Hg2Mg2Ag3Tl5Na2S14 (C2/m), (711) face by r²SCAN -> surface energy 0.24 J/m2
1T-MoS2 (P-3m1), (01-12) surface by r2SCAN+D4 (remark: perhaps lowered by a distortion) -> surface energy 0.22 J/m2
Sc3AsS3 (Pm-3m), (111) face by r²SCAN -> surface energy 0.86 J/m2
HgPd8K3 (P3m1), (10-11) face by r²SCAN -> surface energy 0.79 J/m2